Formula & Theory & Remark & Result & measured \\
\hline
MnPd(101) [P4/mmm]/Mg₂V₂O₇(001) [P1̄] interface & r2SCAN+rVV10 & this method failed a lab check: work of separation & ideal work of separation (W_sep) 1.05 J/m^2 & - \\
Fm-3m ScS(100) on F-43m TaRuSb(110) & r2SCAN+rVV10 & this method failed a lab check: work of separation & ideal work of separation (W_sep) 1.70 J/m^2 & - \\
AgBr(111) [Fm3̄m]/GeS₂(001) [P2₁/c] interface & r2SCAN+rVV10 & - & ideal work of separation (W_sep) 0.35 J/m^2; shortest interatomic distance across the interface 2.51 Å; interface dipole potential 1.14 eV & - \\
MoO₃(100) [Pnma]/Bi₂Te₃(0001) [R3̄m] interface & r2SCAN+rVV10 & - & ideal work of separation (W_sep) 0.26 J/m^2; shortest interatomic distance across the interface 3.28 Å; interface dipole potential 1.63 eV & - \\
Co(100) [Fm3̄m]/Ti₅Si₄(001) [P4₁2₁2] interface & r2SCAN+rVV10 & - & ideal work of separation (W_sep) 3.80 J/m^2; shortest interatomic distance across the interface 2.26 Å; contact potential difference 0.27 eV & - \\
Zr₉S₂(001) [I4₁/amd]/ZrO₂(100) [Pca2₁] interface & r2SCAN+rVV10 & this method failed a lab check: work of separation & ideal work of separation (W_sep) 2.79 J/m^2 & - \\
Pnma Sr2Ge(001) on P4/nmm WO3(001) & r2SCAN+rVV10 & - & ideal work of separation (W_sep) 1.96 J/m^2; shortest interatomic distance across the interface 1.92 Å; interface dipole potential -3.77 eV & - \\
Ag₃Sn(100) [Pmmn]/Sr₂B₂O₅(100) [P2₁/c] interface & r2SCAN+rVV10 & this method failed a lab check: work of separation & ideal work of separation (W_sep) 0.58 J/m^2 & - \\
Pb(111) on Al2O3(0001) (corundum structure) & r2SCAN+rVV10 & this method failed a lab check: a work of adhesion's change between two substrates & separation work 0.61 J/m^2; work of adhesion (lesser of the work of separation and twice the metal surface energy) 0.61 J/m^2; wetting angle 71 deg & Pb on Al2O3 (α): work of adhesion 0.19 J/m² ((0001) face, liquid metal, in Ar + H2, sessile drop contact angle) \\
ZnSnP₂(110) [I4̄2d]/CdSiAs₂(110) [I4̄2d] interface & r2SCAN+rVV10 & - & ideal work of adhesion 1.72 J/m^2; shortest interatomic distance across the interface 2.27 Å; interface dipole energy 0.11 eV & - \\
Sb₂Se₃(100) [Pnma]/AlP(100) [F4̄3m] interface & r2SCAN+rVV10 & - & ideal work of separation (W_sep) 0.50 J/m^2; shortest interatomic distance across the interface 2.54 Å; interface dipole potential -0.32 eV & - \\
Ni(110) [Fm3̄m]/CuGaTe₂(110) [I4̄2d] interface & r2SCAN+rVV10 & this method failed a lab check: work of separation & ideal work of separation (W_sep) 2.45 J/m^2 & - \\
Cu₂CdSnTe₄(001) [I4̄2m]/BN(0001) [P6₃/mmc] interface & r2SCAN+rVV10 & - & ideal work of separation (W_sep) 0.27 J/m^2; shortest interatomic distance across the interface 3.53 Å; interface dipole potential 0.30 eV & - \\
Ag₂SO₄(001) [Fddd]/ZrS₂(0001) [P3̄m1] interface & r2SCAN+rVV10 & - & ideal work of separation (W_sep) 0.30 J/m^2; shortest interatomic distance across the interface 2.56 Å; interface dipole potential 1.04 eV & - \\
film of Rh(111) on Li₂CO₃(001) (zabuyelite structure) & r2SCAN+rVV10 & this method failed a lab check: a work of adhesion's change between two substrates & separation work 0.51 J/m^2; work of adhesion (lesser of the work of separation and twice the metal surface energy) 0.51 J/m^2; wetting angle 144 deg & - \\
Nb₂AlC(0001) [P6₃/mmc]/BaTiO₃(112̄0) [R3m] interface & r2SCAN+rVV10 & this method failed a lab check: work of separation & ideal work of separation (W_sep) 2.12 J/m^2 & - \\